First-principles data

Task: estimate the ωB97X-D3(BJ) result for the prereaction complex for gas-phase formation of TaF₂I₃ and HI from TaFI₄ and HF by protonolysis (singlet).
Answer: distance between the Ta and I atoms whose bond is broken in the reaction 2.72 Å, Mayer bond order of the reaction's scissile Ta–I bond 0.99, distance between the H and F atoms whose bond is broken in the reaction 0.95 Å, Mayer bond order of the reaction's scissile H–F bond 0.88, Ta–F distance (bond formed in the reaction) 2.48 Å and bond order (Mayer) of the Ta–F bond formed on going from reactants to products 0.22

Task: estimate the ωB97X-D3(BJ) result for the gas-phase ligand exchange Ta((CH3)3CN)(N(CH3)2)3 + SiH2I2 → Ta((CH3)3CN)(N(CH3)2)2I + SiH2IN(CH3)2.
Answer: r_Ta–I (new bond in product 1) 2.68 Å, BO_Mayer(Ta–I) of the new bond in product 1 1.00, net atomic charge of Ta in the first product by Hirshfeld partitioning 0.58 e, Si-N bond length in the second product (bond formed by the reaction) 1.70 Å, Si-N Mayer BO (bond formed, product 2) 1.20 and q_Hirshfeld(Si) in product 2 0.32 e